First-principles data

Formula  Symmetry  System  Functional  Density of states N(E) averaged over approximately E_F ± 0.2 eV [states/eV per atom]
Au4CuIn  #12  constrained to the Au4AgIn lattice  HSE06  0.264